Computed values

When a freestanding ZrO2 membrane with (-111) faces and 6 cation layers, derived from the monoclinic P21/c polymorph (clean film with 2 Ga on the Zr sublattice and 1 O vacancy per cell (A = 44 Å²), Ga in the cation layer nearest the vacuum) is calculated with one-shot HSE06 on r2SCAN+rVV10 orbitals and geometries (remark: the same calculation in r2SCAN+rVV10 missed its lab check), the Ga segregation energy from the middle of the slab, negative values favourable is -0.704 eV per Ga.